Simulation summary

Q: What does vdW-DF2 give for HfCl4 adsorbed on bare Ti(0001) (coverage 0.84 per nm², intact) (remark: may include a change of the slab's magnetic state; at best metastable, as a reacted form is lower in r2SCAN+rVV10)?
A: The shortest bond from adsorbate Hf to surface Ti is 2.66 Å.